Calculated properties

PBE predicts that HgZnSSe in R3m, #160 has a cell volume per atom of 25 Å³ per atom.